| crystal | space group | system | functional | result |
|---|---|---|---|---|
| AuZnNi8Sc2 | P-4m2, #115 | 2:2 superlattice | r2SCAN | enthalpy of formation -0.4 eV per atom |
| TaMoRh2 | P4/mmm | 3 + 3 superlattice | SevenNet-l3i5 (machine-learned potential) | enthalpy of formation -0.3 eV per atom |
| Al3CuPtRu | Cmmm, #65 | 1:1 superlattice | LAK | calculated band gap 0.0 eV |
| CdZnC2N4 | P-3m1, #164 | 3:3 superlattice | rVV10 | compression modulus 100 GPa |